Simulation summary

Task: estimate the RPBE on r²SCAN+rVV10 geometries result for single Ir atom on freestanding pristine monolayer PtS₂ in the 1T phase (remark: the same calculation in r2SCAN+rVV10 missed its lab check; at its deepest site the atom has taken the place of one Pt, which it pushed off).
Answer: adsorption energy at the most stable site, relative to the isolated atom (positive = bound) 3.90 eV

Task: estimate the HSE06-D3(BJ) on r²SCAN+rVV10 geometries result for P/1H-WS₂ (one P atom, pristine free-standing monolayer) (remark: barely checked against measurements; a lower state that displaces an atom of the sheet isn't counted).
Answer: Eb (most stable site, vs. free atom, positive when bound) 0.68 eV

Task: estimate the PBEsol on rescaled r²SCAN geometries result for the Cl_Mo + H_i defect complex in Mo (molybdenum) in Im-3m, no. 229 (108-site supercell) (remark: not checked against measurements).
Answer: binding energy of the lowest-energy configuration found (positive = attractive) 0.576 eV

Q: What does PBEsol on rescaled r²SCAN geometries give for the Ta_Ru + C_i defect complex in Ru (ruthenium) in P6₃/mmc, no. 194 (96-site supercell) (remark: not checked against measurements)?
A: The binding energy of the lowest-energy configuration found (positive = attractive) is 0.231 eV.

Q: What does rev-vdW-DF2 on r²SCAN+rVV10 geometries give for one Sn atom on a substrate-free 1H-MoTe₂ single layer with an isolated Te vacancy in the upper atomic plane of Te (remark: the same calculation in r2SCAN+rVV10 missed its lab check)?
A: The adsorption energy at the most stable site, relative to the isolated atom (positive = bound) is 3.70 eV, the energy at the top of the pass-through barrier, relative to the atom far from the sheet is 0.59 eV, the energy relative to an adatom on the pristine sheet at its deepest site is -2.52 eV and the energy change from an adatom on the pristine sheet to the transition state for crossing the sheet is 1.77 eV.

Q: What does r²SCAN give for a pair of substitutional Mn and F atoms on the Cu sublattice of Cu (copper) in Fm-3m, no. 225 (108-site supercell) (remark: this method missed its lab check on indium's pairs in Cu and Ag)?
A: The binding energy of the lowest-energy configuration found (positive = attractive) is 0.316 eV.

Task: estimate the PBEsol on rescaled r²SCAN geometries result for a pair of C atoms occupying interstitial sites in Co (cobalt) in Fm-3m, no. 225 (108-site supercell) (remark: not checked against measurements).
Answer: binding energy of the lowest-energy configuration found (positive = attractive) -0.041 eV

Q: What does HSE06-D3(BJ) on r²SCAN+rVV10 geometries give for Si/1H-WS₂ (one Si atom, pristine free-standing monolayer) (remark: barely checked against measurements; a lower state that displaces an atom of the sheet isn't counted)?
A: The Eb (most stable site, vs. free atom, positive when bound) is 1.46 eV.

Q: What does PBEsol on rescaled r²SCAN geometries give for the Mn_Cu + N_i defect complex in CuAl₂ (copper dialuminide) in I4/mcm, no. 140 (θ phase structure, 96-site supercell, 3.87 Å apart, sharing 1 host neighbour, N beside 4 Al) (remark: not checked against measurements; the functionals find different magnetic states; may not be converged with the k-mesh)?
A: The pair binding energy (positive when binding is favorable) is 0.055 eV.

Task: estimate the HSE06+rVV10 on r²SCAN+rVV10 geometries result for one antimony atom on an unsupported, defect-free monolayer of InSe (remark: the same calculation in r2SCAN+rVV10 missed its lab check).
Answer: adsorption energy at the most stable site, relative to the isolated atom (positive = bound) 0.48 eV

Task: estimate the PBEsol on rescaled r²SCAN geometries result for the Ti_Ir + H_i defect complex in Ir (iridium) in Fm-3m, no. 225 (108-site supercell, 2.04 Å apart, sharing 4 host neighbours, H beside 5 Ir) (remark: not checked against measurements).
Answer: pair binding energy (positive when binding is favorable) 0.163 eV

Q: What does HSE06+rVV10 on r²SCAN+rVV10 geometries give for one Cr atom on free-standing pristine monolayer 1H-MoS2, at 6% biaxial tension (remark: the same calculation in r2SCAN+rVV10 missed its lab check)?
A: The adsorption energy at the most stable site, relative to the isolated atom (positive = bound) is 2.30 eV and the energy at the top of the pass-through barrier, relative to the atom far from the sheet is -1.17 eV.

Q: What does r²SCAN+rVV10 on rev-vdW-DF2 geometries give for Zr adatom on free-standing O-doped 1H-TaS₂ monolayer (one upper-face S replaced by O) (remark: this method missed its lab check; noisy, as this method makes the sheet falsely magnetic)?
A: The adsorption energy at the most stable site, relative to the isolated atom (positive = bound) is 7.53 eV, the energy at the top of the pass-through barrier, relative to the atom far from the sheet is -3.92 eV, the energy relative to an adatom on the pristine sheet at its deepest site is -0.74 eV and the energy change from an adatom on the pristine sheet to the transition state for crossing the sheet is 2.87 eV.

Task: estimate the rev-vdW-DF2 on r²SCAN+rVV10 geometries result for single V atom on free-standing ML 1T-ZrS₂ with a top-bottom S vacancy pair at the shortest possible separation (remark: the same calculation in r2SCAN+rVV10 missed its lab check; includes a lasting relaxation of the sheet; the empty opening is metastable).
Answer: adsorption energy at the most stable site, relative to the isolated atom (positive = bound) 4.52 eV, energy at the top of the pass-through barrier, relative to the atom far from the sheet -3.11 eV, energy relative to an adatom on the pristine sheet at its deepest site -0.28 eV and energy change from an adatom on the pristine sheet to the transition state for crossing the sheet 1.13 eV

Task: estimate the RPBE-D3(0) on r²SCAN+rVV10 geometries result for one C atom on free-standing monolayer 1H-MoS2 with one S vacancy in the upper face (remark: barely checked against measurements; a lower site may be missing).
Answer: Eb (most stable site, vs. free atom, positive when bound) 6.62 eV

Task: estimate the RPBE on rescaled r²SCAN geometries result for the H-O pair, with H interstitial and O substituting off-center for Ni, in NiSi (nickel monosilicide) in Pnma, no. 62 (MnP type structure, 96-site supercell, 2.02 Å apart, sharing no host neighbours, H beside 1 Ni and 2 Si, O beside 3 Si) (remark: not checked against measurements; may include binding to the vacancy beside O).
Answer: pair binding energy (positive when binding is favorable) 0.394 eV

Task: estimate the PBEsol on rescaled r²SCAN geometries result for a pair of N atoms occupying interstitial sites in RuAl (ruthenium aluminide) in Pm-3m, no. 221 (CsCl type structure, 108-site supercell, 4.24 Å apart, sharing 1 host neighbour, each N beside 2 Al and 4 Ru) (remark: not checked against measurements).
Answer: pair binding energy (positive when binding is favorable) -0.047 eV

Task: estimate the HSE06-D3(BJ) on r²SCAN+rVV10 geometries result for one F atom on free-standing graphene with a divacancy rebuilt as three pentagons and three heptagons (remark: barely checked against measurements).
Answer: Eb (most stable site, vs. free atom, positive when bound) 2.91 eV, E(adsorbed) − E(sheet) − ½E(F₂), deepest site -2.15 eV and deepest-site energy referenced to an adatom on the defect-free sheet -1.67 eV